First-principles data

Task: estimate the LDA result for Hf substituting for Ta (11-fold site) in TaRuB in Pmma (1 in 12) (remark: doubtful: it includes the strain energy of another functional's geometry).
Answer: ΔE_sub -0.85 eV

Task: estimate the vdW-DF3-opt1 result for Re substituting for Cu in Au3Cu in Pm-3m (1 in 8) (remark: doubtful: it includes the strain energy of another functional's geometry).
Answer: ΔE_sub 2.95 eV

Q: What does r²SCAN+rVV10 give for the point defect Ni_Co in ScHfRuCo in F-43m (1 out of 8) (remark: doubtful: the cells may be in different spin or electronic states, so their differences needn't come from the stated change)?
A: The ΔE_sub is -1.11 eV.

Q: What does r²SCAN+SOC give for the point defect N_C (next to 4 Ta and 2 W) in Ta2W3TiC6 in P4mm (1 out of 24)?
A: The ΔE_sub is -0.87 eV.

Q: What does PBEsol give for the point defect Co_Pt in Pt4Cu3Al in C2/m (1 out of 16)?
A: The ΔE_sub is 1.21 eV.

Task: estimate the vdW-DF3-opt1 result for the point defect Hf_Sc (5-fold site) in Sc2Zn2O5 in R3m (1 out of 8).
Answer: ΔE_sub 1.35 eV

Task: estimate the PET-MAD-S 1.6 (machine-learned potential) result for the point defect Te_S in SnS in P21/m (1 out of 16) (remark: doubtful: it includes the strain energy of another functional's geometry).
Answer: ΔE_sub 0.70 eV

Task: estimate the SevenNet-0+D3(BJ) (machine-learned potential) result for the point defect P_S (site 1 of 6) in Cd7HgS6Te2 in P3m1 (1 out of 18).
Answer: ΔE_sub 1.84 eV